First-principles data

SiH2(NEt2)2 adsorbed on fluorinated monoclinic HfO2(-111), with 18.3 F per nm² (molecular adsorbate, areal density 0.57 nm⁻²) was studied in r²SCAN+rVV10 (remark: the surface is metastable, as it has a lower form; a bond of the surface opens), where its shortest bond from adsorbate N to surface Hf equals 2.26 Å, its largest change in Si-N bond length on adsorption equals 0.181 Å, its largest change in C-N bond length on adsorption equals 0.067 Å and its largest change in Si-H bond length on adsorption equals -0.026 Å.